wurtzite AlN alloyed with Zn and Zr at 16.7% and 16.7% of the cation sites, respectively, zero external stress, single Al32Zn8Zr8N48 SQS cell, lowest-lying free (unconstrained) switching path found, 48-f.u. cell
functional: r2SCAN
remark: not checked against measurements
switching barrier: 69.8 meV per formula unit

polar orthorhombic ZrO2 doped with 3.12% Ca (cation-site basis) with both compensating (1.56%) and uncompensated (1.56%) vacancies on the O sites, zero stress, single Zr31CaO62 SQS, homogeneous polarization switching via Pbcm, O ions crossing the cation planes
functional: r2SCAN+rVV10
remark: not checked against measurements
switching barrier: 127.2 meV per formula unit
energy of the reversed state relative to the start, with the dopants left in place: 8.1 meV per formula unit
spontaneous polarization (half the charge switched along c): 65.5 μC/cm²

Sc-substituted wurtzite GaN (50% cation-site substitution), biaxially strained (0%) (0001) film, single Ga24Sc24N48 SQS, coherent polarization reversal through the layered hexagonal phase
functional: LDA
remark: not checked against measurements
switching barrier: 146.3 meV per formula unit
energy of the reversed state relative to the start, with the dopants left in place: 1.8 meV per formula unit

wurtzite Zn0.67Mg0.33O with Be on 16.7% of the cation sites, stress-free, one quasi-random Zn24Mg16Be8O48 cell, lowest unconstrained path found for polarization reversal in 48 formula units
functional: LDA
remark: not checked against measurements
switching barrier: 47.3 meV per formula unit

Pca2_1 Hf0.5Zr0.5O2:(La,Sc) with 3.12% La and 3.12% Sc on the cation sublattice and 1.56% charge-compensating V_O on the O sublattice, zero stress, single Hf15Zr15LaScO63 SQS, homogeneous polarization switching via Pbcm, O ions crossing the cation planes
functional: PBEsol
remark: not checked against measurements
switching barrier: 144.6 meV per formula unit
energy of the reversed state relative to the start, with the dopants left in place: -1.4 meV per formula unit
spontaneous polarization (half the charge switched along c): 65.9 μC/cm²

Pca2₁ HfO2 with 6.25% Ti on the cation sites, zero external stress, single Hf30Ti2O64 SQS cell, lowest-lying free (unconstrained) switching path found, 32-f.u. cell
functional: PBEsol
remark: not checked against measurements
switching barrier: 56.5 meV per formula unit

polar orthorhombic (Pca21) ZrO2 with Fe on 6.25% of the cation sites and compensating vacancies on 1.56% of the O sites, stress-free, one quasi-random Zr30Fe2O63 cell, uniform polarization reversal through the tetragonal structure
functional: HSE06 on r2SCAN+rVV10 geometries
remark: not checked against measurements
switching barrier: 31.5 meV per formula unit

polar orthorhombic (Pca21) ZrO2 with Mn on 6.25% of the cation sites and compensating vacancies on 3.12% of the O sites, zero stress, single Zr30Mn2O62 SQS, homogeneous polarization switching via Pbcm, O ions crossing the cation planes
functional: HSE06 on r2SCAN+rVV10 geometries
remark: not checked against measurements
switching barrier: 150.0 meV per formula unit

polar orthorhombic (Pca21) Hf0.5Zr0.5O2 with Y on 3.12% of the cation sites and Ta on 3.12% of the cation sites, stress-free, one quasi-random Hf15Zr15YTaO64 cell, lowest unconstrained path found for polarization reversal in 32 formula units
functional: r2SCAN+rVV10
remark: not checked against measurements
switching barrier: 51.8 meV per formula unit

polar orthorhombic (Pca21) ZrO2 with Ba on 3.12% of the cation sites and compensating vacancies on 1.56% of the O sites, Zr31BaO63 SQS (one configuration), (001) film strained biaxially by -2%, collective polarization reversal with role reversal of polar and spacer layers
functional: LDA
remark: not checked against measurements
switching barrier: 57.9 meV per formula unit
energy of the reversed state relative to the start, with the dopants left in place: 37.4 meV per formula unit
spontaneous polarization (half the charge switched along c): 56.7 μC/cm²

wurtzite GaN with B on 4.17% of the cation sites, (0001) film at +3% biaxial strain, one quasi-random Ga46B2N48 cell, uniform polarization reversal through the layered hexagonal structure
functional: LDA
remark: not checked against measurements
switching barrier: 421.9 meV per formula unit
energy of the reversed state relative to the start, with the dopants left in place: 0.0 meV per formula unit

polar orthorhombic (Pca21) Hf0.5Zr0.5O2, (111) film at 0% biaxial strain, one quasi-random Hf16Zr16O64 cell, uniform polarization reversal with the polar and spacer layers swapping roles
functional: PBEsol
remark: not checked against measurements; another path to the same state is lower
switching barrier: 85.7 meV per formula unit

polar orthorhombic (Pca21) ZrO2 with Sc on 12.5% of the cation sites and compensating vacancies on 3.12% of the O sites, zero external stress, single Zr28Sc4O62 SQS cell, lowest-lying free (unconstrained) switching path found, 32-f.u. cell
functional: HSE06 on r2SCAN+rVV10 geometries
remark: not checked against measurements; the polar phase is strongly distorted
switching barrier: 10.4 meV per formula unit

Pca2₁ ZrO2 with 6.25% Ti on the cation sites, (001) layer, +1% biaxial strain, one quasi-random Zr30Ti2O64 structure, lowest polarization-inversion path found with no constraint on the path, 32 formula units
functional: r2SCAN+rVV10
remark: not checked against measurements; the path passes a structure below both polar states
switching barrier: 17.8 meV per formula unit

Dy-substituted wurtzite GaN (33.3% cation-site substitution), zero external stress, single Ga32Dy16N48 SQS cell, lowest-lying free (unconstrained) switching path found, 48-f.u. cell
functional: r2SCAN+rVV10
remark: not checked against measurements
switching barrier: 57.6 meV per formula unit

Pca2₁ ZrO2 with 6.25% Ce on the cation sites, biaxially strained (-2%) (001) film, single Zr30Ce2O64 SQS, coherent polarization reversal, O-crossing path through Pbcm (cation planes traversed)
functional: PBEsol
remark: not checked against measurements
switching barrier: 115.1 meV per formula unit
energy of the reversed state relative to the start, with the dopants left in place: -0.2 meV per formula unit
spontaneous polarization (half the charge switched along c): 67.3 μC/cm²